Calculated properties

BiNbO4 (C2/c), -1% biaxial strain in the (001) plane / HSE06 / largest Bi–ligand distance in the first coordination shell 2.607 Å
SrLiCu$_2$ (R$\bar{3}$m, No. 166) / mBEEF / Fermi-surface average of v$_F$ 6.205 10⁵ m/s
Ge$_{13}$C (I$\bar{4}$m2, No. 119), +2% biaxial strain in the (001) plane / r2SCAN / out-of-plane strain ε$_⊥$ for the (001) orientation -1.412 %
AgCdScSe$_3$ (Cm, No. 8) / r2SCAN / m$_e$* 0.30 m_e
BaSrNBr (R3m, No. 160) / vdW-DF / calculated direct band gap 2.019 eV
NiZrF$_6$ (R$\bar{3}$, No. 148) / PBEsol (remark: without LO-TO splitting) / maximum zone-center phonon frequency (no LO-TO splitting) 651 cm^-1
Cs2BiOF5 (I4mm) / evGW0@r2SCAN / calculated band-gap energy 5.61 eV
BaCaZnBi2 (Cmc21) / r2SCAN / lowest zone-center optical phonon frequency (negative if imaginary) 42.53 cm^-1 / orientation-averaged phonon thermal conductivity at 300 K 1.465 W/mK / directionally averaged lattice thermal conductivity at 300 K without isotope scattering 1.474 W/mK
CaOs$_2$Al$_3$ (P4/mmm, No. 123) / SevenNet-0 (machine-learned potential) / lowest zone-center optical phonon frequency (negative if imaginary) 58.04 cm^-1
cinnabar-type mercury selenide (P3$_2$21, No. 154) / HSE06 / calculated band-gap energy 1.71 eV [expt.: HgSe (F-43m): band gap 0.0 eV (zero-gap material)]
GaBr$_2$I (P$\bar{1}$, No. 2), at 2 GPa / HSE06+D3 / atomic volume 31.6 Å3/atom
Ta3FeRh2 (P4/mmm), on the lattice of Hf3FeRh2 / PBEsol / magnetic moment 0.20 μB/atom
Sr$_4$PbTeSe$_4$ (I4/m, No. 87) / PBEsol / lowest zone-center optical phonon frequency (negative if imaginary) 45.66 cm^-1 / mean electronic dielectric constant ε$_∞$ 7.585 / direction-averaged n(0) 2.754 / birefringence Δn (n$_e$ − n$_o$) 0.545
BaLaZn$_2$In$_2$ (P$\bar{3}$m1, No. 164) / PBEsol / polycrystalline shear wave velocity 2.107 km s⁻¹ / Debye temperature from elastic constants 230.2 K
Sc$_2$InN$_3$ (Pmmm, No. 47) / PBEsol+SOC / calculated band-gap energy 0.67 eV
ScIn$_2$Al (I$\bar{4}$m2, No. 119) / AM05 (remark: without LO-TO splitting) / maximum zone-center phonon frequency (no LO-TO splitting) 231 cm^-1
Be$_2$Cd$_2$STe$_3$ (Pmm2, No. 25) / BLYP+D4 / polycrystalline shear wave velocity 1.883 km s⁻¹ / Debye temperature from elastic constants 213.4 K
Pb$_4$CdS$_3$Se$_2$ (I4mm, No. 107) / MS0 / m$_h$* (harmonic average over directions) 0.211 m_e
Th$_2$NAsO (P3m1, No. 156), +0.5% biaxial strain in the (0001) plane / LDA (VWN) / calculated direct band gap 0.986 eV
AgCuIn$_4$ (P4/mmm, No. 123) / LDA / density of states within about 0.2 eV of the Fermi energy 0.340 states/eV per atom
Hf3Si3N8 (R-3m) / HISS+SOC / atomic volume 10.5 Å3/atom
PtCl3I (C2/m) / LDA (remark: doubtful: it includes the strain energy of another functional's geometry) / E$_{form}$ -0.63 eV per atom
CuAg (P4/nmm, No. 129) / r2SCAN (remark: doubtful) / Fermi-surface average of v$_F$ 11.18 10⁵ m/s
Ga4PAs2Sb (I-4) / HSE06 / calculated direct band gap 1.222 eV
La$_2$YC$_3$O$_9$F$_3$ (Amm2, No. 38) / r2SCAN / E$_{form}$ -2.93 eV per atom
InGaSe2 (P3m1), at 1 GPa / vdW-DF3-opt1 / atomic volume 25.6 Å3/atom
K$_5$AuO$_2$Te (P4/mmm, No. 123) / PBEsol / static k value 7.6
TiTaC2 (P-3m1) / r2SCAN+rVV10 / atomic volume 10.6 Å3/atom
AlBN2 (R3m), at 6 GPa / r2SCAN / atomic volume 8.0 Å3/atom
manganese selenide (Cmc2$_1$, No. 36) / B3PW91 / magnetic moment 0.00 μB/atom
BaPdZn2Sn (Imm2), at 2 GPa / PBEsol / density of states within about 0.2 eV of the Fermi energy 0.404 states/eV per atom
HfSiC$_2$ (Pmn2$_1$, No. 31) / r2SCAN / calculated band-gap energy 0.00 eV